DFT results

PBEsol on HSE06 geometries gives the Sn_Si–O_i pair in alpha-quartz SiO2 [P3_221] (charge +2, spin 1, about C1 symmetry, nucleus: Sn with 5 O at 1.88 to 2.39 Å, part of the defect, 3.42 Å from the atom with the most spin) a net spin on the atom (in its Voronoi cell) of 0.000 electrons.
DD-PBE0 on HSE06 geometries predicts that the Al_Si–Fe_i pair in Si (charge 0, spin 3/2, about Cs symmetry, nucleus: Si with 3 Si at 2.34 to 2.35 Å, 1 Al at 2.47 Å and 1 Fe at 2.76 Å, 2.76 Å from the atom with the most spin, mean of 2 alike) has a net spin on the atom (in its Voronoi cell) of 0.005 electrons.
r2SCAN on HSE06 geometries predicts that Ti on Si's site in Si2N2O [Cmc21] (charge -1, spin 1/2, about C1 symmetry, nucleus: Si with 1 O at 1.63 Å and 3 N at 1.67 to 1.74 Å, 3.01 Å from the atom with the most spin) has a net spin on the atom (in its Voronoi cell) of 0.011 electrons.
r2SCAN on HSE06 geometries predicts that a Ta_i center in β-Si3N4 (charge 0, spin 1/2, about S6 symmetry, nucleus: Si with 4 N at 1.73 to 1.75 Å, 3.48 Å from the atom with the most spin, mean of 6 alike) has a net spin on the atom (in its Voronoi cell) of 0.002 electrons.
r2SCAN on HSE06 geometries predicts that N on C's site next to a vacancy of C in 3C-SiC [F-43m] (3C polytype, charge 0, spin 1/2, about Cs symmetry, nucleus: Si with 4 C at 1.88 to 1.89 Å, 3.05 Å from the atom with the most spin, mean of 2 alike) has a net spin on the atom (in its Voronoi cell) of 0.008 electrons.
r2SCAN on HSE06 geometries gives a Hf_i center in monoclinic HfO2 (charge +1, spin 1/2, about C1 symmetry, nucleus: Hf with 7 O at 2.11 to 2.47 Å and 2 Hf at 2.56 to 2.72 Å, part of the defect and with the most spin) a net spin on the atom (in its Voronoi cell) of 0.349 electrons.
HSE06 gives the V_Si–H_i pair in zinc-blende SiGe (an ordered alloy, charge -2, spin 1/2, about Cs symmetry, nucleus: Si with 4 Ge at 2.40 to 2.43 Å, 4.47 Å from the atom with the most spin, mean of 2 alike) a net spin on the atom (in its Voronoi cell) of 0.010 electrons, a net s spin on the atom (in its PAW sphere) of 0.001 electrons and a net p spin on the atom (in its PAW sphere) of 0.004 electrons.